Simulation summary

With r²SCAN, we obtain for TiCdAl₂ (P4/mmm, no. 123) a density of 5.30 g/cm^3, an energy above the lowest-energy combination of other phases of 102 meV/atom, a cohesive energy per atom of 3.49 eV per atom and a DOS at the Fermi level of 0.33 per eV per atom.